Simulation summary

Compound & Case & Method & Remark & log₁₀ of the net reaction rate per surface site (s⁻¹) at 150 °C, side reactions ignored & log₁₀ of the net reaction rate per surface site (s⁻¹) at 250 °C, side reactions ignored & log₁₀ of the net reaction rate per surface site (s⁻¹) at 350 °C, side reactions ignored & log₁₀ of the net reaction rate per surface site (s⁻¹) at 450 °C, side reactions ignored \\
\hline
bare Mo(110) & reaction nPrCOOH → C4H7O* + O* + H* (in which further bonds part too; nPrCOOH = butanoic acid), 1.12 nm² cell, gas at 10 Pa & transition-state theory on rev-vdW-DF2//r2SCAN+rVV10 & this method missed its lab check on sticking probabilities; other bonds change too & 4.4 & 4.4 & 4.4 & 4.3 \\